First-principles data

HSE06 on r2SCAN geometries gives an In atom (bonded to 6 O; 3.64 Å from the defect) at an O vacancy holding two H (charge 0; as two H on metals; the missing O was bonded to 2 In and 2 Ga; nearest metals Ga at 2.0 Å, Ga at 2.0 Å, In at 2.6 Å, In at 2.6 Å and Ga at 3.5 Å) in amorphous ternary oxide containing indium and gallium in a mole ratio of 2 to 1 (remark: such values missed their lab check, which had only other elements; a learned potential made the glass) a C_Q (e²qQ/h) of ¹¹⁵In of 176 MHz.

HSE06 gives Ni on Si's site near the interface of pseudomorphic Si0.75Ge0.25 on Si(001) (1.9 Å into the Si from interface 1, at a site bonded to 4 Si) (remark: one site in one model; one charge is only metastable) a +2/+1 CTL relative to the Si₀.₇₅Ge₀.₂₅ VBM of -0.34 eV, a conduction band minimum of Si₀.₇₅Ge₀.₂₅ minus the (+2/+1) charge transition level of 1.25 eV, an E(+2/+1) − E_V, with E_V of Si of -0.07 eV, an E_c − E(+2/+1), Si of 1.20 eV, a +1/0 CTL relative to the Si₀.₇₅Ge₀.₂₅ VBM of -0.17 eV and a conduction band minimum of Si₀.₇₅Ge₀.₂₅ minus the (+1/0) charge transition level of 1.08 eV.

PBEsol gives an isolated Ni adatom on Cl-terminated Si(100)-(2×1) (one Cl per dimer atom) (remark: the same calculation in r2SCAN+rVV10 missed its lab check on barriers; the adatom is metastable, as it's lower once it enters or rearranges the surface; it may sink or react before it hops; it lies within the top layers, so is no ordinary adatom; the saddle lies beneath the surface) a hopping barrier along the easiest diffusion direction of 0.797 eV.

r²SCAN gives the (111) surface of Ga2O3 (C2/m) (β-gallia-type structure, axes b < c < a, β = 104°, 17.9 Å slab, relaxed in the 1×1 cell, cut between atomic planes 1.16 Å apart, with O outermost on both sides, on one of the slab's two faces, for the O atom 0.15 Å below the outermost atom) (remark: a lower structure may be missing) an atomic displacement along the outward surface normal from the bulk-truncated position of -0.02 Å, a displacement parallel to the surface from the ideal bulk site of 0.06 Å, a net Bader charge of -1.23 e and a shortest O-Ga interatomic distance of 1.781 Å.